First-principles data

- an O vacancy near the interface of monoclinic HfO2(001) on amorphous SiO2, 1.9 Å into the amorphous SiO2 from interface 2, at a site bonded to 2 Si: HISS (remark: one site in one model; a metastable level in HSE06; the same calculation in HSE06 missed its lab check) Et − EV (+1/0, m-HfO2) 1.59 eV